According to WC, the LuScSbBi(11-20) surface (space group No. 160) (6.4 Å slab) has a work function of 3.88 eV.
According to PBEsol, InAlN$_{2}$ (space group No. 166) has a lattice constant a of 3.075 Å, a lattice constant c of 15.27 Å, a density of 6.767 g/cm³, a mean distance to the nearest neighbour of 2.139 Å and a shortest distance between two atoms of 2.090 Å.
At the PBE level, GeSi$_{2}$ (space group No. 12) shows a lattice constant a of 17.12 Å, a lattice constant b of 3.939 Å, a lattice constant c of 7.878 Å, a density of 3.310 g/cm³, a mean distance to the nearest neighbour of 2.390 Å and a β of the conventional cell of 103.3 °.
At the PBEsol level, the In$_{3}$GaBi$_{4}$(001) surface (space group No. 121) (9.8 Å slab) shows a work function of 4.37 eV.